* anatase cell of 8 TiO2 units in which lanthanum replaces 1 of the titanium atoms and chlorine replaces 1 of the oxygen atoms, lowest arrangement found, stress-free, space group Cm, the ideal anatase cell's axes a ≤ b: PBEsol on r2SCAN+rVV10 geometries (remark: not checked against measurements; the anatase cell is partly reconstructed; its symmetry isn't settled) mean Born effective charge of Cl along a -0.54 e, mean Born effective charge of Cl along b -2.54 e, mean Born effective charge of Cl along c -1.35 e, mean Born effective charge of O along a -3.18 e, mean Born effective charge of O along b -2.54 e, mean Born effective charge of O along c -2.68 e